Q: What does ωB97X-D3(BJ) give for the gas-phase abstraction MoH2(EtCp)2 + CH3 → MoH2(cyclo[C(CH2CH2)CHCHCHCH])(EtCp) + CH4?
A: The charge on Mo in the first product from Hirshfeld population analysis is 0.35 e, the length of the newly formed C–H bond in the second product is 1.10 Å, the BO_Mayer(C–H) of the new bond in product 2 is 1.00 and the Hirshfeld charge on C in the second product is -0.17 e.

Task: estimate the ωB97X-D3(BJ) result for the gas-phase abstraction Mo(PhMe)2 + CH3 → Mo(cyclo[C(CH2)CHCHCHCHCH])(PhMe) + CH4.
Answer: charge on Mo in the first product from Hirshfeld population analysis 0.39 e, length of the newly formed C–H bond in the second product 1.10 Å, BO_Mayer(C–H) of the new bond in product 2 1.00 and Hirshfeld charge on C in the second product -0.17 e